Computed values

Crystal	Space group	System	Theory	Remark	Result
In2ScAl2N5	R3m	-	DFT-PBE	-	hole effective mass m_h* harmonically averaged over directions 0.644 m_e
BaWO4	I41/a	at 6 GPa	DFT-PBE	doubtful	hole effective mass m_h* harmonically averaged over directions 2.766 m_e
Pb2ZrHfO6	Pmm2	+2% biaxial strain in the (001) plane, other dimensions held	DFT-r2SCAN	doubtful	hole effective mass m_h* harmonically averaged over directions 0.665 m_e
Hf3GeO8	Pmm2	at 6 GPa	DFT-PBEsol	doubtful	hole effective mass m_h* harmonically averaged over directions 1.633 m_e
TaNb2VO10	Pm	-	DFT (LDA)	-	hole effective mass m_h* harmonically averaged over directions 2.172 m_e
CdZnSn2O6	R3	+2.25% uniaxial strain along [0001], other dimensions held	DFT-PBEsol	-	hole effective mass m_h* harmonically averaged over directions 2.446 m_e; energy relative to the unstrained structure 3.131 meV/atom; uniaxial tensile stress (negative in compression) 3.933 GPa
MgCdZn2Si2O8	C2	-	DFT-PBEsol	doubtful	hole effective mass m_h* harmonically averaged over directions 2.805 m_e
Sr2HfTiO6	P4/mmm	at 5 GPa	RPBE	doubtful	hole effective mass m_h* harmonically averaged over directions 1.244 m_e
HfSnGe2O8	I-4	-	DFT-r2SCAN	doubtful	hole effective mass m_h* harmonically averaged over directions 4.881 m_e
Ba2Sb2O5	P21/c	+2% biaxial strain in the (001) plane	DFT-PBE	doubtful	hole effective mass m_h* harmonically averaged over directions 1.495 m_e
HfPtS2Se2	P2/m	-	PBE+D3(BJ)	-	hole effective mass m_h* harmonically averaged over directions 0.508 m_e; shear modulus (VRH average) 21.77 GPa; VRH-averaged elastic modulus E 54.85 GPa; ν (Hill average) 0.260
Zn6S2Se3Te	P3m1	+3% shear strain between [0001] and [1-100]	PBE+D3(BJ)+U	-	hole effective mass m_h* harmonically averaged over directions 0.320 m_e
Pb2TiHfO6	P4/mmm	-	LDA+U	-	hole effective mass m_h* harmonically averaged over directions 0.435 m_e
BiAlO3	R3m	+0.5% biaxial strain in the (0001) plane	revPBE	-	hole effective mass m_h* harmonically averaged over directions 1.409 m_e
LaPb2TaO6	C2/m	+3% biaxial strain in the (001) plane	DFT-PBEsol	-	hole effective mass m_h* harmonically averaged over directions 0.763 m_e; energy relative to the unstrained structure 9.958 meV/atom; average in-plane stress (tensile positive) 3.380 GPa
CaTeO4	Cmcm	-	DFT-PBEsol	-	hole effective mass m_h* harmonically averaged over directions 3.032 m_e; shear modulus (VRH average) 20.79 GPa; VRH-averaged elastic modulus E 54.64 GPa; ν (Hill average) 0.314; v_L (polycrystal) 4.257 km s⁻¹